Computed values

HISS predicts that the (100) surface plane of In1 Pd2 Si1 Sr1 (P4/nmm, tetragonal) (slab thickness = 8.7 Å) has a work function Φ of 3.6 eV.
HISS predicts that a (001) film of Ni3P (about 10 Å thick, with Cu for the outermost Ni) has a computed electronic band gap of 0.0 eV.
MACE-MPA-0+D3(BJ) (machine-learned potential) gives a neutral hydrogen interstitial in Hf3 Pt1 Se8 (C2/m, monoclinic) (36-atom simulation cell, with respect to the elemental phases) an E_form of 0.4 eV.
SOGGA gives the (010) surface plane of As3 Ga1 In4 Sb2 (Cm, monoclinic) (slab thickness = 8.7 Å) (remark: doubtful: it includes the strain energy of another functional's geometry) a surface energy σ of 0.5 J/m2.
r²SCAN+SOC predicts that the (010) surface of VMo (Pmmn) (13.0 Å film) has a work function Φ of 4.7 eV.
r²SCAN+rVV10 predicts that a lead-on-scandium substitution in thortveitite-type Sc2Ge2O7 (25% Pb doping) has a total spin moment per cell of 0.968 μ_B and a largest on-site spin moment of 0.200 μ_B.
DFT (PBEsol) gives a copper-on-silver substitution (5-fold site) in Ag6 O8 S1 Si1 (I41/amd, tetragonal) (1 out of 12) a computed width of the largest electronic gap close to E_F of 0.826 eV and a computed electronic gap between occupied and empty levels of 0.250 eV.
SG4 gives the (10-10) surface plane of Co3 Ir1 Nb2 (P63/mmc, hexagonal) (slab thickness = 12.3 Å) a density of states within about 0.2 eV of the Fermi energy of 1.288 states/eV per atom.
DFT (LDA) predicts that CaY2O4 (Fd-3m) has an atomic volume of 15 A^3/atom.
hybrid DFT (HSE06) gives a silver-on-copper substitution in Au1 Cu1 Ga1 Sc1 (F-43m, cubic) (1 out of 8) a ΔE_sub of 0.2 eV.
DFT (r2SCAN) predicts that a gallium-on-aluminum substitution (site 2 of 3) in Al4 Cu1 Ir3 La2 (C222, orthorhombic) (1 out of 12) has a ΔE_sub of 0.3 eV.
DFT (PBEsol) predicts that the (100) surface plane of Al1 In1 Se2 (P-1, triclinic) (slab thickness = 9.9 Å) has a mean nearest-neighbour distance of 2.505 angstrom, a slab thickness between the outermost nuclei of 8.521 angstrom and a shortest interatomic distance d_min of 2.264 angstrom.
BEEF-vdW gives the (010) surface plane of Au3 La3 Mg2 Sn1 (Amm2, orthorhombic) (slab thickness = 13.1 Å) a density of states within about 0.2 eV of the Fermi energy of 0.851 states/eV per atom.
WC predicts that As2 Ba1 Fe1 Mn1 (I-4m2, tetragonal) (remark: doubtful: it includes the strain energy of another functional's geometry) has an E_form of -0.5 eV per atom.
sX-LDA gives Pt1 S3 Si1 (C2/m, monoclinic) a computed electronic band gap of 2.4 eV.
HISS gives Si substituting for In (4-fold site) in Ba2AuIn3Al4 (P-4m2) (16.7% Si) (remark: doubtful) a density of states within about 0.4 eV of the Fermi energy of 0.258 states/eV per atom.
DFT (PBEsol) gives an indium-on-silicon substitution (site 3 of 3) in Si4 Ta3 Ti3 (C2, monoclinic) (1 out of 12) a ΔE_sub of 2.7 eV.
DFT (r2SCAN) gives SnPtGe (F-43m) a density of states within about 0.2 eV of the Fermi energy of 0.353 states/eV per atom and a ⟨v_F⟩ of 8.346 10⁵ m/s.
DFT (PBEsol) predicts that LaLiIn5 (P4/mmm) has an atomic volume of 25 A^3/atom.
DFT (r2SCAN) gives the (100) surface of MgPdGa (I4mm) (4.9 Å film) a surface energy σ of 1.4 J/m2.
DFT (r2SCAN) gives the (010) surface of BaAgBiTe3 (P21/m) (6.8 Å film) a surface energy σ of 0.5 J/m2.
hybrid DFT (HSE06) predicts that a neutral Ni vacancy (site 2 of 3) in PtNi5Al6 (Cmmm) (36-atom cell, from the pure elements) (remark: doubtful: it includes the strain energy of another functional's geometry) has an E_form of 1.2 eV.
hybrid DFT (HSE06) predicts that the (110) surface of CoPtNi2Al4 (P4mm) (8.1 Å film) has a computed electronic band gap of 0.0 eV.
PBEsol+DMFT gives a chromium-on-gallium substitution in zinc-blende GaN (F-43m, cubic) (6.25% Cr doping) a maximum long-time d-shell magnetic moment in the paramagnetic phase of 2.834 μ_B and an instantaneous d-shell moment (maximum over sites) of 3.019 μ_B.